{"compound": "monoclinic TiTaGeSi3", "space_group": "No. 5", "system": "fixed TiVGeSi3 cell", "method": "PBEsol", "D(E) averaged from about 0.2 eV below to about 0.2 eV above EF [states/eV per atom]": 0.241}
{"compound": "SnSiGe2", "space_group": "R3m", "system": "-1.2% uniaxial strain along [0001]", "method": "r²SCAN", "D(E) averaged from about 0.2 eV below to about 0.2 eV above EF [states/eV per atom]": 0.028}
{"compound": "monoclinic CrCoNi2B4", "space_group": "No. 6", "system": "+0.75% (001) biaxial strain", "method": "PBEsol", "D(E) averaged from about 0.2 eV below to about 0.2 eV above EF [states/eV per atom]": 0.437, "strain energy Es [meV atom⁻¹]": 0.933, "average in-plane stress (σxx + σyy)/2 (tensile > 0) [GPa]": 2.998}
{"compound": "rhombohedral KRbCu2O3", "space_group": "No. 166", "system": "under an applied pressure of 3 GPa", "method": "PBE", "D(E) averaged from about 0.2 eV below to about 0.2 eV above EF [states/eV per atom]": 0.525}
{"compound": "B2 HfCo", "space_group": "Pm-3m", "method": "r²SCAN", "D(E) averaged from about 0.2 eV below to about 0.2 eV above EF [states/eV per atom]": 0.390, "average vF [10⁵ m/s]": 5.714, "spin polarization near the Fermi level [%]": 63.55, "maximum local spin moment [μ_B]": 1.418}
{"compound": "rhombohedral FeCuSi4", "space_group": "No. 166", "method": "PBE", "D(E) averaged from about 0.2 eV below to about 0.2 eV above EF [states/eV per atom]": 0.339}
{"compound": "hexagonal Ti4InAlP2", "space_group": "No. 187", "method": "PBE", "D(E) averaged from about 0.2 eV below to about 0.2 eV above EF [states/eV per atom]": 0.452}
{"compound": "orthorhombic KYCoO3", "space_group": "No. 44", "method": "BLYP", "D(E) averaged from about 0.2 eV below to about 0.2 eV above EF [states/eV per atom]": 0.448, "spin polarization near the Fermi level [%]": -99.54, "maximum local spin moment [μ_B]": 0.884}
{"compound": "tetragonal RuNiCuAl", "space_group": "No. 99", "system": "[001] axis strained uniaxially by +2%", "method": "WC", "D(E) averaged from about 0.2 eV below to about 0.2 eV above EF [states/eV per atom]": 0.980, "average vF [10⁵ m/s]": 2.631, "strain energy Es [meV atom⁻¹]": 1.413, "applied uniaxial stress (σ > 0 for tension) [GPa]": 1.972}
{"compound": "cubic ordered Si0.5Sn0.5", "space_group": "No. 221", "method": "r²SCAN", "remark": "doubtful", "D(E) averaged from about 0.2 eV below to about 0.2 eV above EF [states/eV per atom]": 0.511}
{"compound": "cubic LiAg2Cd", "space_group": "No. 225", "method": "PBEsol", "D(E) averaged from about 0.2 eV below to about 0.2 eV above EF [states/eV per atom]": 0.300, "average vF [10⁵ m/s]": 11.84}
{"compound": "tetragonal Sc2PbSnO6", "space_group": "No. 123", "method": "PBE", "D(E) averaged from about 0.2 eV below to about 0.2 eV above EF [states/eV per atom]": 0.746}
{"compound": "monoclinic Ta2Nb2CN3", "space_group": "No. 8", "system": "[100] axis strained uniaxially by +1.5%", "method": "r²SCAN", "D(E) averaged from about 0.2 eV below to about 0.2 eV above EF [states/eV per atom]": 0.300, "strain energy Es [meV atom⁻¹]": 2.261, "applied uniaxial stress (σ > 0 for tension) [GPa]": 4.282}
{"compound": "MnP-type PdSi", "system": "+0.8% (010) biaxial strain", "method": "r²SCAN", "D(E) averaged from about 0.2 eV below to about 0.2 eV above EF [states/eV per atom]": 0.237}
{"compound": "Lu2MoN2O2", "space_group": "P-6m2", "system": "at 2.5 GPa", "method": "r²SCAN", "D(E) averaged from about 0.2 eV below to about 0.2 eV above EF [states/eV per atom]": 0.175, "maximum local spin moment [μ_B]": 0.575}
{"compound": "trigonal NiAg2In", "space_group": "No. 156", "system": "under an applied pressure of 4 GPa", "method": "RPBE", "D(E) averaged from about 0.2 eV below to about 0.2 eV above EF [states/eV per atom]": 0.576, "average vF [10⁵ m/s]": 5.274}